Calculated properties

Q: What does HISS give for a substitutional C impurity at the O site (C_O) in ferroelectric orthorhombic hafnium dioxide (O site with Hf coordination number 4 and average bond distance 2.18 Å, supercell moment 0 μB for charge +2, 1 μB for charge +1, metastable atomic arrangement for charge +1) (remark: it has rearranged away from the named sites; from an extrapolated curve; such barriers missed their lab check, and real ones can be far lower)?
A: The classical activation energy for electron capture at charge +2, from the CC diagram is 0.07 eV.

Task: estimate the RPBE on r2SCAN+rVV10 geometries result for a short-circuited TiN(111)/Al0.67Sc0.33N(0001)/TiN(111) capacitor with a wurtzite film and Ti-terminated electrodes (8 cation planes thick, ordered alloy with zigzag chains of the rarer cation, rock-salt TiN strained to fit the film, abrupt single-domain model, with 1/3 H added for each outermost cation at its top interface, polarized away from the top interface) (remark: not checked against measurements; the electrode is strained by up to 5.6%; includes any change in the interface's reconstruction).
Answer: hydrogenation energy of the interface relative to the stoichiometric one, referenced to H2 at 0 K, uncorrected -0.06 eV per H added

Task: estimate the PBEsol ΔSCF on r2SCAN+rVV10 geometries result for a Zr atom (in a molecule with no bond to the surface; bonded to 4 N) of intact adsorbed Zr(NEtMe)4 on α-cristobalite SiO2 (101) with silanol number αOH = 4.9 nm⁻² (single silanols) (surface coverage 0.61 nm⁻²) (remark: its lab check passed, but had no case like this; its calibration, in a metal, may not carry over; at best metastable, as a reacted form is lower; less sure for a transition metal in a compound).
Answer: binding energy Eb of the zirconium 3d5/2 level with respect to the vacuum level of the surface without adsorbates (calibrated to one measured line) 185.14 eV

Q: What does DFT-r2SCAN give for an O vacancy holding one H in amorphous Sn-Zn oxide (Sn:Zn = 1:1) (charge 0, with H bonded to Sn at 1.76 Å, Zn at 2.11 Å, and 2.47 Å from the nearest O) (remark: a learned potential made the glass)?
A: The Bader charge of H is -0.40 e.

Task: estimate the r2SCAN-D4//ωB97X-D3(BJ) result for the gas-phase abstraction Ru(cymene)(chd) + CH3 → Ru(cyclo[C(C(CH3)2)CHCHC(CH3)CHCH])(chd) + CH4 (chd: 1,3-cyclohexadiene, cymene: p-cymene) (remark: the same calculation in ωB97M-V missed its lab check on activation energies).
Answer: ΔH‡ (298 K, doublet path, vs. separated reactants) 13.4 kJ mol⁻¹

Task: estimate the r2SCAN+rVV10//rev-vdW-DF2 result for RuCl2(CO)3 adsorbed on NH-precovered Ru(0001) with 7.9 NH per nm² (slab cell with a surface area of 1.02 nm²) (remark: the same calculation in rev-vdW-DF2 missed its lab check on clean surfaces; the layer rearranges into a higher form than its reference, and a lower one may exist).
Answer: E_ads (negative if bound) -4.05 eV

Q: What does r2SCAN ΔSCF on r2SCAN+rVV10 geometries give for a surface Ta atom (bonded to 5 N, and to O of the adsorbate; level with the adsorbate-free surface's top heavy atom) beside intact adsorbed NO on bare, distorted (100) surface of cubic TaN (surface coverage 0.65 nm⁻²) (remark: its lab check passed, but had no case like this; the thin slab distorts; the surface is metastable, as it has a lower form; the slab is probably too thin, so it may be 0.4 eV off; its calibration, in a metal, may not carry over; a bond of the surface opens)?
A: The Ta 4f7/2 BE (vs. EF, one-point calibration to experiment) is 24.45 eV.

Task: estimate the r2SCAN+rVV10 result for a vacuum-separated Hf0.5Zr0.5O2 (100) slab containing 6 cation planes and constructed from the antipolar orthorhombic structure (space group Pbca) (orientation given in the axes of a 10.0 × 5.2 × 5.1 Å cell, Hf planes alternating with Zr planes, 1 HF per surface, in-plane cell area 27 Å²) (remark: not checked against measurements).
Answer: surface formation energy (mean of both faces, relative to the crystal and free HF at 0 K) 0.72 J/m2, ΔE vs. bulk m-phase (P21/c) and free HF at 0 K 221.7 meV per cation and total energy of the corresponding bulk phase relative to the bulk m-phase (P21/c) 21.6 meV per cation